Simulation summary

* Mg11Pd4Pt9 (space group #65): DFT (r2SCAN) formation energy -0.78 eV per atom
* YCo12 (space group #139): DFT (r2SCAN) states at the Fermi level per eV per atom of its element (Y 4d) 0.39, states at the Fermi level per eV per atom of its element (Co 3d) 0.72
* Na2MoF8 (space group #1): r2SCAN + SOC r2SCAN gap with the coupling 2.95 eV
* Ca3LaAl8 (space group #156): DFT (r2SCAN) absorption of a small sphere in water (400 to 700 nm) 14 μm²/μm³, absorption of a small sphere in water (700 to 1350 nm) 4.9 μm²/μm³
* La2AuSe (space group #63): r2SCAN+rVV10 formation energy -1.53 eV per atom
* ThScCBi (space group #129): hybrid DFT (HSE06) calculated band gap 0.00 eV
* MnCr2Te4 (space group #227): r2SCAN+rVV10 mean Bader basin volume (Mn) 17.1 Å³, mean Bader basin volume (Cr) 12.4 Å³, mean Bader basin volume (Te) 36.6 Å³
* Ba2CuTaS5 (space group #36): hybrid DFT (HSE06) calculated least direct gap 0.26 eV, calculated band gap with spin-orbit coupling 0.26 eV, calculated least direct gap with spin-orbit coupling 0.26 eV
* HfZrRh2 (space group Cmcm): DFT (r2SCAN) volume 17.8 Å³ per atom
* CaAl2Te4 (space group #66): r2SCAN+rVV10 formation energy -0.92 eV per atom
* CuZnP2O7 (space group C2): DFT (r2SCAN) electron mass (along b) 5.8 m_e, electron mass (at 18° from [101]) 8.9 m_e
* HgInBF4 (space group #12): r2SCAN+rVV10 electron mass (along b) 0.42 m_e, electron mass (at 25° from [101]) 0.46 m_e, electron mass (at 10° from [10−1]) 3.5 m_e
* Nd2CuO4 (space group #64): DFT (r2SCAN) mean electron effective mass 1.90 electron masses
* Ti2MnPt9 (space group #123): DFT (r2SCAN) electrons per atom (filled shells, Ti 3d) 2.7, band centre from the Fermi level (filled shells, Ti 3d) -3.09 eV, electrons per atom (filled shells, Mn 3d) 5.4, band centre from the Fermi level (filled shells, Mn 3d) -2.86 eV, electrons per atom (filled shells, Pt 5d) 8.9, band centre from the Fermi level (filled shells, Pt 5d) -3.72 eV
* Rb2AuAs (space group #63): r2SCAN+rVV10 electrons per atom (filled shells, Rb 4p) 6.0, band centre from the valence band top (filled shells, Rb 4p) -12.27 eV, electrons per atom (filled shells, Au 5d) 9.7, band centre from the valence band top (filled shells, Au 5d) -3.84 eV, electrons per atom (filled shells, As 4s) 1.8, band centre from the valence band top (filled shells, As 4s) -9.98 eV
* SrFeRuGe2 (space group I-4m2): DFT (r2SCAN) mean interband ε2 from 800 to 2500 nm 20
* Sr2Sn(OH)8 (space group #14): r2SCAN+rVV10 elastic constant (C44) 33.4 GPa, elastic constant (C55) 26.9 GPa, elastic constant (C66) 31.5 GPa, elastic constant (C15) -2.6 GPa, elastic constant (C25) 13.7 GPa, elastic constant (C35) 9.9 GPa
* MgAl2SnO6 (space group #146): DFT (r2SCAN) hole mass (in the ab plane) 2.8 m_e, hole mass (along c) 3.5 m_e
* HfZr2Ru5B2 (space group #127): DFT (r2SCAN) resistivity times mean free path along worst axis 17.3 ×10⁻¹⁶ Ω m²
* Sr2MgAg3Ge4 (space group #115): DFT (r2SCAN) nearest neighbours (Ag–Ge) 2.58 Å, nearest neighbours (Mg–Ge) 2.72 Å, nearest neighbours (Sr–Ag) 3.37 Å
* C18H20N6O10 (space group #5): r2SCAN+rVV10 bulk modulus 19 GPa
* Ca3Au2Zn3 (space group #63): DFT (r2SCAN) interband ε2 (3 eV) 6.3, interband ε2 (5 eV) 4.2
* SrIr2Zn3 (space group Cmcm): DFT (r2SCAN) states at the Fermi level 0.51 per eV per atom
* Rb2HgGeO4 (space group I-4): DFT (r2SCAN) mean electron effective mass 0.44 electron masses